{"formula": "Ni12ZnSb3", "sg": "P4/mmm, No. 123", "xc": "GGA-PBEsol", "C33 [GPa]": 264.2, "C44 [GPa]": 104.4, "ν (Hill average)": 0.314}
{"formula": "HfZnGa2", "sg": "P4/mmm, No. 123", "xc": "GGA-PBEsol", "C33 [GPa]": 225.6, "C44 [GPa]": 68.31, "ν (Hill average)": 0.250, "longitudinal sound velocity vl (polycrystalline) [km/s]": 4.620, "polycrystalline transverse sound velocity [km/s]": 2.666, "Debye temperature from elastic constants [K]": 349.4}
{"formula": "BaMgAgGe2", "sg": "I-4m2, No. 119", "xc": "GGA-PBEsol", "C33 [GPa]": 93.67, "C44 [GPa]": 50.04, "ν (Hill average)": 0.222, "longitudinal sound velocity vl (polycrystalline) [km/s]": 4.263, "polycrystalline transverse sound velocity [km/s]": 2.548, "Debye temperature from elastic constants [K]": 295.8}
{"formula": "Ti4AuC2Sb", "sg": "P-6m2", "xc": "GGA-PBEsol", "C33 [GPa]": 290.4, "C44 [GPa]": 59.35, "ν (Hill average)": 0.318, "longitudinal sound velocity vl (polycrystalline) [km/s]": 5.646, "polycrystalline transverse sound velocity [km/s]": 2.915, "Debye temperature from elastic constants [K]": 403.1}
{"formula": "Rh5Zn4Si", "sg": "P4/mmm, No. 123", "xc": "GGA-PBEsol", "C33 [GPa]": 275.4, "C44 [GPa]": 103.2, "ν (Hill average)": 0.319, "longitudinal sound velocity vl (polycrystalline) [km/s]": 5.616, "polycrystalline transverse sound velocity [km/s]": 2.898, "Debye temperature from elastic constants [K]": 411.1}
{"formula": "ordered Sc0.625Al0.375N", "sg": "P4mm, No. 99", "xc": "GGA-PBEsol", "C33 [GPa]": 428.4, "C44 [GPa]": 187.3, "ν (Hill average)": 0.195}
{"formula": "Hf3Zn2In", "sg": "P4/mmm", "xc": "GGA-PBEsol", "C33 [GPa]": 163.2, "C44 [GPa]": 78.35, "ν (Hill average)": 0.301, "longitudinal sound velocity vl (polycrystalline) [km/s]": 3.985, "polycrystalline transverse sound velocity [km/s]": 2.128, "Debye temperature from elastic constants [K]": 267.8}
{"formula": "VMo6", "sg": "R-3m, No. 166", "xc": "GGA-PBEsol", "C33 [GPa]": 407.2, "C44 [GPa]": 142.7, "ν (Hill average)": 0.302, "longitudinal sound velocity vl (polycrystalline) [km/s]": 6.627, "polycrystalline transverse sound velocity [km/s]": 3.530, "Debye temperature from elastic constants [K]": 476.4}
{"formula": "SrMg2InGe", "sg": "I4mm, No. 107", "xc": "GGA-PBEsol", "C33 [GPa]": 90.30, "C44 [GPa]": 37.78, "ν (Hill average)": 0.211, "longitudinal sound velocity vl (polycrystalline) [km/s]": 4.468, "polycrystalline transverse sound velocity [km/s]": 2.704, "Debye temperature from elastic constants [K]": 304.3}
{"formula": "Ta2Mo5C3N4", "sg": "P-6m2, No. 187", "xc": "HSE", "C33 [GPa]": 835.3, "C44 [GPa]": 154.1, "ν (Hill average)": 0.263}
{"formula": "ZrTiSn", "sg": "P4/nmm", "xc": "GGA-PBEsol", "C33 [GPa]": 213.3, "C44 [GPa]": 55.21, "ν (Hill average)": 0.354}
{"formula": "Ta5Mo4Ni", "sg": "P4/mmm, No. 123", "xc": "GGA-PBEsol", "C33 [GPa]": 384.2, "C44 [GPa]": 59.97, "ν (Hill average)": 0.352, "longitudinal sound velocity vl (polycrystalline) [km/s]": 4.943, "polycrystalline transverse sound velocity [km/s]": 2.364, "Debye temperature from elastic constants [K]": 314.7}